Calculated properties

spinel FeV2O4 was studied in HISS, where its maximum spin magnetic moment on a single atom equals 3.400 Bohr magnetons. monoclinic CoSbO4 in C2/c was studied in TM, where its maximum spin magnetic moment on a single atom equals 1.750 Bohr magnetons. The (100) facet of monoclinic SrCa4Ag2 in P21/m (7.7 Å thick film) was studied in DFT-r2SCAN, where its average nearest-neighbor distance equals 3.125 Å, its slab thickness between the outermost nuclei equals 5.909 Å and its shortest interatomic distance d_min equals 3.085 Å. The (110) facet of tetragonal GaNbO4 in I41md (4.6 Å thick film) was studied in DFT-r2SCAN, where its VBM depth below vacuum equals 8.23 eV. A neutral Nb-on-Mo antisite (NbMo) in cubic Nb6MoSn in Pm-3 (periodic cell with 32 atoms) was studied in DFT-r2SCAN, where its average outward movement of the atoms coordinating the defect site equals 0.025 Å and its maximum displacement of a host atom from its unrelaxed position equals 0.025 Å. Within DFT-r2SCAN, the (100) facet of monoclinic TlAsSe3 in P21 (19.1 Å thick film) (remark: doubtful: it includes the strain energy of another functional's geometry) is found to have a specific surface energy of 0.28 J/m². The (010) surface of Hf2ZrIrAu2Al3 in Amm2 (17.5 Å film) was studied in DFT-PBEsol, where its work function Φ equals 3.77 eV. ZrTiSe4 in P2/m was studied in DFT (LDA), where its DOS near EF (about ±0.4 eV) equals 0.309 states/eV per atom. cubic Ba2NbMoO6 in Fm-3m was studied in DFT-r2SCAN, where its DOS near EF (about ±0.4 eV) equals 0.154 states/eV per atom, its spin polarisation near the Fermi level equals 45.29 % and its maximum spin magnetic moment on a single atom equals 1.728 Bohr magnetons. Within DFT-HSE06, Ge substituting for B (site 1 of 2) in ZnB4O7 in Cmcm (1 in 16) is found to have a calculated max. energy gap near EF of 3.546 eV, a calculated E_LUMO − E_HOMO of 2.012 eV, a net spin magnetisation per cell of 1 Bohr magnetons and a maximum spin magnetic moment on a single atom of 0.381 Bohr magnetons. Within DFT-HSE06, Fe substituting for Mg in Mg3N2 in Ia-3 (1 in 24) is found to have an a-axis length of 9.912 Å, an average nearest-neighbor distance at the 4-coordinate dopant site of 2.153 Å and a volume change per atom of -0.202 %. Within SCAN+rVV10, tetragonal BaSrCa4P2Sb2 in I4mm is found to have an effective mass of electrons of 0.50 m_e. A Se dopant on a Te site (SeTe) (site 3 of 8) in monoclinic ordered Cd0.125Hg0.875Te in Cm (1-in-24 replacement) was studied in DFT-r2SCAN, where its calculated E_LUMO − E_HOMO equals 0.000 eV. rhombohedral SnGe6 in R-3m was studied in DFT-HSE06, where its DOS near EF (about ±0.4 eV) equals 0.026 states/eV per atom. Within PBEsol+D3(BJ), a neutral Ga self-interstitial (Ga_{i}) in rhombohedral Ca4Ga2Al in R-3m (28-site supercell, all Δμ = 0 relative to the elemental phases) (remark: doubtful: it includes the strain energy of another functional's geometry) is found to have an energy of formation of -1.16 eV. Ag3AsO3 in R3c was studied in r2SCAN+D4, where its cell volume per atom equals 13.9 Å^3/atom. Within DFT-r2SCAN, a (100)-oriented slab of TaAsO5 (film thickness ~10 Å, plane indexed on the ordered lattice, S replacing the outermost O atoms) is found to have a calculated minimum direct band gap of 1.701 eV. Within DFT-r2SCAN, monoclinic Cu4CoSi2S7 in C2 (remark: not the ground state) is found to have an a-axis length of 11.56 Å, a b of 5.248 Å, a unit-cell parameter c of 8.154 Å, a crystal density of 4.028 g/cc, an average nearest-neighbor distance of 2.189 Å and a lattice parameter β (conventional cell) of 98.23 deg. Within SOGGA, a neutral missing Ni atom (VNi) (13-fold site) in hexagonal Ni7Cu2 in P-62m (Cu-rich environment, 27 atoms per supercell) (remark: doubtful: it includes the strain energy of another functional's geometry) is found to have an energy of formation of 1.88 eV. The (11-20) facet of rhombohedral MgSc2MnO6 in R-3 (10.5 Å thick film) was studied in DFT-PBEsol, where its specific surface energy equals 1.34 J/m². Within DFT-r2SCAN, monoclinic Hf2ZnC in P21/m is found to have a DOS near EF (about ±0.4 eV) of 0.385 states/eV per atom. A neutral Rh-on-Pt antisite (RhPt) (4-fold site) in tetragonal Ca2RhPt3Sn4 in P-4m2 (periodic cell with 30 atoms) was studied in HSEsol, where its DOS near EF (about ±0.4 eV) equals 0.326 states/eV per atom. Within MACE-MPA-0 (machine-learned potential), monoclinic VPt2S4Te2 in C2/m (remark: doubtful: it includes the strain energy of another functional's geometry) is found to have an E_form of -0.35 eV per atom. The (100) facet of tetragonal MgCdZn2O4 in I-4m2 (11.1 Å thick film) was studied in MACE-MPA-0 (machine-learned potential), where its specific surface energy equals 0.47 J/m².